Computed values

Crystal; Symmetry; Functional; Remark; CBM effective mass [m0]
Zn3S2Te; P6_3mc, No. 186; PBEsol; doubtful: the gap is so narrow that the bands may be inverted; 0.11
Be3HgZn2Te6; Cm; r2SCAN; doubtful; 0.42
YAlCO; P6_3mc, No. 186; PBEsol; -; 0.47
Na9Ag3Sb4O16; P2; r2SCAN; -; 0.40
Mg2La2N2SO; Pm, No. 6; r2SCAN; -; 0.50
Ga5P2As2Sb; C2, No. 5; HSE06; -; 0.09
Ag2PdF4; P21/c; LDA; -; 1.50
CsCaInBr6; P312, No. 149; mBEEF; -; 0.85
CaBi2O6; P-31m, No. 162; PBEsol; -; 0.34
K4Li3AgSe4; I-42m, No. 121; vdW-DF; -; 0.25
Sb2S3; P-1, No. 2; HSE12s; -; 0.58
Hf2SnGeO8; I-4m2, No. 119; r2SCAN; -; 0.45
MgHg2S3; Imm2; r²SCAN-L; -; 0.12
CaBiSbO4; Cm; PBEsol; -; 0.59
LiH3S2; C2/m; rev-vdW-DF2; -; 0.50
HfGe6C7; Imm2, No. 44; GFN1-xTB (tight binding); doubtful; 3.49